Computed values

TaN(10-10) surface (#194), 5.1 Å film by PBEsol → vacuum work function 3.73 eV; vs experimental value: TaN (phase not stated): work function 4.3 eV (film, approximate, gate metal)
Pb4SnSeTe4(100) surface (#44), 6.9 Å film by revPBE (remark: doubtful) → vacuum work function 3.98 eV
dhcp Al(10-10) surface, 9.9 Å film by PBE → vacuum work function 4.08 eV; vs experimental value: Al (phase not stated): work function 4.25 eV (vacuum work function)
Sb4S3Te3, neutral point defect Sb(S) (6-fold site) in a sheet, 20-atom cell by PBE → vacuum work function 5.14 eV
NiBi2 (C2/m), (001) surface, 21.8 Å film by PBE → vacuum work function 4.00 eV
Nb3B2(100) surface (#127), 9.2 Å film by LDA → vacuum work function 4.18 eV; vs experimental value: Nb3B2 (P4/mbm): work function 3.3 eV (thermionic emission)
Sn3C2Ge(11-20) surface (#156), 5.6 Å film by LDA → vacuum work function 4.69 eV
Pt3SSe5, point defect Sb(S) in a sheet, 1 in 4 by LDA → vacuum work function 5.82 eV